Calculated properties

compound  functional  Ga-F distance to the leaving ligand in the reactant [Å]  total Wiberg-Mayer bond order to the leaving ligand  relaxed force constant of the bond that breaks [N/m]  Bader charge on the leaving ligand in the reactant [e]  electronic dissociation energy to unrelaxed fragments [kJ/mol]
gas-phase reaction GaF2(OH) → GaF(OH) + F  PBE0-D3(BJ)  1.730  0.70  438  -0.71  503